When a free-standing (010) film of 6 cation layers cut from polar orthorhombic (Pca21) Hf0.5Zr0.5O2 (polar axis c, Hf and Zr in alternate planes, 2×1 cell, bare, doped with 1 La for Hf and 1 interstitial H per 53 Å² cell, dopants in the second cation layer) is calculated with LDA on r2SCAN+rVV10 geometries (remark: the same calculation in r2SCAN+rVV10 missed its lab check; the doped film is only metastable with the dopants in the middle; includes a lasting rearrangement of the host with the dopants in the middle), the segregation energy E_seg relative to the centre of the film (negative if favourable) is -0.462 eV per La.